{"compound": "TiAlN2", "space_group": "I41/amd", "system": "Pd on N's site, an ordered alloy", "method": "DFT (r2SCAN)", "Bader charge of Pd [e]": -1.48, "magnetic moment of Pd [μB]": 0, "relaxation volume [Å³]": 16.2, "shortest Pd-Al distance [Å]": 2.19, "shortest Pd-Ti distance [Å]": 2.32, "shortest Pd-N distance [Å]": 2.55}
{"compound": "W2N", "space_group": "I41/amd", "system": "interstitial Pd", "method": "DFT (r2SCAN)", "Bader charge of Pd [e]": -0.89, "magnetic moment of Pd [μB]": 0, "relaxation volume [Å³]": 22.9, "shortest Pd-W distance [Å]": 2.33, "shortest Pd-N distance [Å]": 2.81}
{"compound": "cubic W", "space_group": "Pm3̄n, cubic", "system": "Pd diffusion via vacancies, substituting for W, as a complex with a vacant W site", "method": "DFT (r2SCAN)", "Bader charge of Pd (at the transition state) [e]": -0.79, "magnetic moment of Pd (at the transition state) [μB]": 0, "relaxation volume (at the transition state) [Å³]": -6.3, "shortest Pd-W distance (at the transition state) [Å]": 2.55}
{"compound": "cubic Nb", "space_group": "Im3̄m, cubic", "system": "interstitial Pd diffusion", "method": "DFT (r2SCAN)", "Bader charge of Pd (in the lowest state) [e]": -1.42, "magnetic moment of Pd (in the lowest state) [μB]": 0, "relaxation volume (in the lowest state) [Å³]": 24.3, "shortest Pd-Nb distance (in the lowest state) [Å]": 2.36}
{"compound": "orthorhombic TiSi₂ (titanium silicide)", "space_group": "Cmcm, orthorhombic", "system": "Pd diffusion via vacancies, Si-site substitution plus Si vacancy, a < c < b cell convention", "method": "DFT (r2SCAN)", "Bader charge of Pd (in the lowest state) [e]": -0.91, "magnetic moment of Pd (in the lowest state) [μB]": 0, "relaxation volume (in the lowest state) [Å³]": -0.8, "shortest Pd-Si distance (in the lowest state) [Å]": 2.47, "shortest Pd-Ti distance (in the lowest state) [Å]": 2.72}
{"compound": "MoSi2", "space_group": "I4/mmm", "system": "Pd migration by the vacancy mechanism, on Si's site, paired with a vacancy of Si", "method": "DFT (r2SCAN)", "Bader charge of Pd (at the transition state) [e]": -0.79, "magnetic moment of Pd (at the transition state) [μB]": 0, "relaxation volume (at the transition state) [Å³]": 4.9, "shortest Pd-Si distance (at the transition state) [Å]": 2.41, "shortest Pd-Mo distance (at the transition state) [Å]": 2.69}